Simulation summary

We ran r2SCAN on the (010) surface of Ti2N2S in Cmc21 (11.8 Å film) and found that its ionization energy is 5.85 eV. We ran r²SCAN+SOC on ZrTa₃Al₂C₂ (112̄0) in No. 156 (film thickness 6.2 Å) and found that its vacuum work function is 3.52 eV.